Formula	Case	Method	Remark	Net Ni growth per cycle (400 °C) [atoms/nm²]	Net Si growth per cycle (400 °C) [atoms/nm²]
thermal ALD of NiSi on Ni/Si-terminated NiSi(111) from Ni(dmap)2, then SiH3CH3	doses: 10 Pa for 2 s then 100 Pa for 10 s, with 5 s purges, dmap: 1-dimethylamino-2-propoxide	a mean-field microkinetic model on rev-vdW-DF2 (worse than guessing on published processes)	this model missed its lab check; the precursor already loosens a ligand as it lands; the model has no sink for the precursor's carbon, so any that stays limits growth; saturation is unsure, as dense layers rebuild the surface; no growth of NiSi, with solid SiO2 favoured; that may be false, as this functional puts deposition too far uphill; not yet steady	0.00	0.0057